First-principles data

Compound & Space group & Case & Method & Remark & Result \\
\hline
Sc4InSnC2 & P-6m2 & (11-20) surface, 5.0 Å film & r2SCAN+SOC & doubtful: it includes the strain energy of another functional's geometry & surface energy 1.57 J/m² \\
AcCN$_{2}$F & P2$_{1}$/m & neutral F vacancy (VF), calculated in a cell of 40 atoms & HSE06 & - & computed widest gap near the Fermi level 3.106 eV; computed gap between filled and empty levels 1.373 eV; net spin moment of the cell 1 μB; largest spin moment on one atom 0.048 μB \\
Ba2AuCuAs2 & P-6m2 & (11-20) surface, 11.0 Å film & HSE06 & - & computed band gap 0.52 eV \\
ScRhCoSi$_{2}$ (scandium rhodium cobalt silicide) & I-4m2 & (100) slab, 3.8 Å thick layer & optPBE-vdW & doubtful: it includes the strain energy of another functional's geometry & surface energy 2.01 J/m² \\
Rb4Zn2PbSn & Amm2 & neutral Sn vacancy, 32-atom cell & PBEsol & - & computed gap between filled and empty levels 0.000 eV \\
intermetallic LaGa$_{2}$Al$_{2}$ & I4/mmm & Ge-for-Al substitution (GeAl), dopant: Ge, 10% & PBEsol & - & density of states within about 0.4 eV of the Fermi level 0.429 states/eV per atom \\
(10-10) intermetallic IrRhPd surface & P-3m1 & 7.0 Å thick layer & r2SCAN+SOC & doubtful: it includes the strain energy of another functional's geometry & surface energy 2.38 J/m² \\
Cd$_{3}$Zn$_{2}$SeTe$_{4}$ & Imm2 & - & PBEsol & - & formation energy -0.41 eV per atom \\
thenardite-type cadmium orthosilicate & - & neutral Cd on the Si site (CdSi), calculated in a cell of 28 atoms & r2SCAN+D4 & - & net spin moment of the cell 2 μB; largest spin moment on one atom 0.323 μB \\
intermetallic ScPdIn$_{5}$ & P4/mmm & neutral O at an interstitial site (O$_{i}$), calculated in a cell of 28 atoms & r2SCAN & - & density of states within about 0.4 eV of the Fermi level 0.356 states/eV per atom \\
Hf2Rh6C & Fm-3m & - & r2SCAN & - & density of states within about 0.4 eV of the Fermi level 0.520 states/eV per atom \\
monoclinic Mo2ReS5Te & Cm, #8 & ultrathin sheet, 1-layer-thick film & MS-PBEl & doubtful: it includes the strain energy of another functional's geometry & formation energy -0.51 eV per atom \\
intermetallic TiAg$_{2}$Al & - & thin film exposing the (110) face, around 8 Å in thickness & HSE06 & doubtful & density of states within about 0.2 eV of the Fermi level 0.389 states/eV per atom; spin polarisation near the Fermi level 12.79 % \\
Ti$_{2}$AlN MAX phase & - & Pt-for-Al substitution (PtAl), dopant: Pt, 5.56% & PBEsol & - & density of states within about 0.4 eV of the Fermi level 0.450 states/eV per atom \\
(110) intermetallic MgMnAu$_{2}$ surface & P4/mmm & 9.1 Å thick layer & HSE06 & doubtful: it includes the strain energy of another functional's geometry & surface energy 0.93 J/m² \\
intermetallic Mn$_{3}$Sn$_{2}$ & - & thin film exposing the (10-11) face, around 9 angstroms thick, outermost tin swapped out for gallium & PBEsol & doubtful & mean distance to the nearest neighbour 2.434 Å; height between the outermost atoms 7.532 Å; distance from a replaced site to the nearest atom of the rest of the film 2.507 Å \\
Zr$_{3}$Se$_{4}$ (zirconium selenide) & C2/m & (110) slab, 10.4 Å thick layer & r2SCAN & - & work function 4.18 eV \\
USiS & P4/nmm & neutral S vacancy (VS), 24-atom host supercell, chemical potentials taken from the elemental phases & PBEsol+D4 & doubtful: it includes the strain energy of another functional's geometry & formation energy 5.04 eV \\
stannite AZTS & - & P-for-Sn substitution (PSn), substituted fraction x = 1/4 & r2SCAN & - & computed widest gap near the Fermi level 0.549 eV; computed gap between filled and empty levels 0.000 eV \\
D03 triiron aluminide & - & Ga-for-Fe substitution (GaFe) (next to 8 Fe), dopant: Ga, 8.33% & HSE12s & - & density of states within about 0.4 eV of the Fermi level 0.423 states/eV per atom; spin polarisation near the Fermi level -64.06 %; net spin moment of the cell 29.89 μB; largest spin moment on one atom 3.133 μB \\
Hf$_{4}$C$_{3}$S & R-3m & neutral O at an interstitial site (O$_{i}$), 32-atom host supercell, chemical potentials taken from the elemental phases & optPBE-vdW & doubtful: it includes the strain energy of another functional's geometry & formation energy -0.76 eV \\
intermetallic Ru$_{4}$BeSn$_{7}$ & Cm & mid pair & HSE06 & - & density of states within about 0.4 eV of the Fermi level 0.417 states/eV per atom \\
CsRbTlSb (cesium rubidium thallium antimonide) & Imm2 & - & PBEsol & without LO-TO splitting & highest zone-center phonon 115 cm⁻¹ \\
SrCa$_{2}$Te$_{3}$ (strontium calcium telluride) & P-3m1 & P-for-Te substitution (PTe) (next to 6 Ca), dopant: P, 8.33% & HSE06 & - & computed widest gap near the Fermi level 1.332 eV; computed gap between filled and empty levels 0.593 eV; net spin moment of the cell 1 μB \\